| Formula | Case | Functional | Remark | ⁶⁷Zn quadrupole coupling constant (C_Q) [MHz] |
|---|---|---|---|---|
| amorphous InGaZnO4 generated with a cooling rate of 270 K/ps | Zn atom (bonded to 3 O at 1.84 to 1.94 Å), sample 2, generated by quenching, no defect introduced | r²SCAN with semicore states | such values missed their lab check; a learned potential made the glass | 49.4 |